DFT results

Mg2Zn2S3Se (space group P3m1), +0.8% biaxial strain in the (10-10) plane by r2SCAN meta-GGA => orientationally averaged effective hole mass (harmonic average) 0.631 m_e
InAlO3 (space group No. 155), ε_biax = +0.5% in the (0001) plane by PBE+D3(BJ) (remark: doubtful) => orientationally averaged effective hole mass (harmonic average) 1.745 m_e
Li4YTaO6 (space group No. 5) by DFT (PBEsol) (remark: doubtful) => orientationally averaged effective hole mass (harmonic average) 1.742 m_e
Ba2TiSnO6 (space group No. 123), +2.4% strain applied along the [001] axis by LDA+U (remark: doubtful) => orientationally averaged effective hole mass (harmonic average) 1.354 m_e
RuO4 (ruthenium tetraoxide) (space group No. 15), pressurized to 6 GPa by rev-vdW-DF2 => orientationally averaged effective hole mass (harmonic average) 1.590 m_e
Li7Au2N3 (space group No. 166) by DFT (PBE) (remark: doubtful: the gap is so narrow that the bands may be inverted) => orientationally averaged effective hole mass (harmonic average) 1.637 m_e
brannerite cadmium metavanadate, ε_biax = +2% in the (010) plane by DFT (PBEsol) => orientationally averaged effective hole mass (harmonic average) 1.178 m_e, energy relative to the unstrained structure 3.113 meV atom⁻¹, average in-plane normal stress (+ tensile, − compressive) 2.076 GPa
Cu2GaAlTe4 (space group No. 82) by WC => orientationally averaged effective hole mass (harmonic average) 0.161 m_e
VReS4, free-standing 2D crystal by DFT (PBEsol) => orientationally averaged effective hole mass (harmonic average) 2.018 m_e
W4S5Se3 (space group No. 6), ε_biax = +3% in the (001) plane, all other strains zero by PBE+D3(BJ) => orientationally averaged effective hole mass (harmonic average) 0.641 m_e, energy relative to the unstrained structure 26.09 meV atom⁻¹, average in-plane normal stress (+ tensile, − compressive) 7.359 GPa
BaNCTeCl (space group P21/m), +1.2% biaxial strain in the (100) plane by PW91 (remark: doubtful) => orientationally averaged effective hole mass (harmonic average) 1.711 m_e
BaCaZr2O6 (space group No. 123) by SCAN (remark: doubtful) => orientationally averaged effective hole mass (harmonic average) 1.298 m_e
YAl3N4 (space group No. 12) by DFT (PBEsol) => orientationally averaged effective hole mass (harmonic average) 0.635 m_e
CdZnSe2 (space group No. 8), ε_biax = -2.4% in the (001) plane by DFT (PBEsol) => orientationally averaged effective hole mass (harmonic average) 0.221 m_e, energy relative to the unstrained structure 7.558 meV atom⁻¹, average in-plane normal stress (+ tensile, − compressive) -1.923 GPa
Sn3S5Se (space group No. 156), +1% strain applied along the [11-20] axis by PBE+D3 => orientationally averaged effective hole mass (harmonic average) 0.689 m_e
phenacite-type trigermanium tetranitride by r²SCAN+D3(BJ) (remark: doubtful) => orientationally averaged effective hole mass (harmonic average) 6.527 m_e
Ca3Mn2O7 (space group No. 36), +3% uniaxial deformation along [001], cell otherwise fixed by r2SCAN meta-GGA (remark: doubtful) => orientationally averaged effective hole mass (harmonic average) 3.603 m_e
ZrSSe, free-standing 2D crystal, both in-plane lattice constants changed by -1.5% by WC => orientationally averaged effective hole mass (harmonic average) 0.184 m_e, energy relative to the unstrained structure 5.159 meV atom⁻¹, avg. in-plane σ2D (tension > 0) -1.409 N/m
BaSrZr2O6 (space group No. 63), ε_biax = +1.6% in the (001) plane by DFT (PBE) (remark: doubtful) => orientationally averaged effective hole mass (harmonic average) 2.150 m_e
LaYAl2O6 (space group No. 155) by DFT-LDA => orientationally averaged effective hole mass (harmonic average) 0.982 m_e
CuTaS3 (space group Pnma), +2% biaxial strain in the (001) plane, other dimensions held by DFT (PBEsol) => orientationally averaged effective hole mass (harmonic average) 1.302 m_e, energy relative to the unstrained structure 6.132 meV atom⁻¹
AlBNAs (space group No. 187) by PBE+D3(BJ) => orientationally averaged effective hole mass (harmonic average) 0.155 m_e
ferruccite (sodium borofluoride), shear strain of +3.6% between the [010] and [001] directions by DFT-LDA (remark: doubtful) => orientationally averaged effective hole mass (harmonic average) 4.667 m_e
BeCd4Zn3Te8 (space group No. 6), ε_biax = -2% in the (100) plane by PBE+D3(BJ) => orientationally averaged effective hole mass (harmonic average) 0.281 m_e